formula; symmetry; case; functional; calculated band gap [eV]
Mg5CdO6; C2/m; +0.75% biaxial strain in the (001) plane; HSE06@PBE; 4.46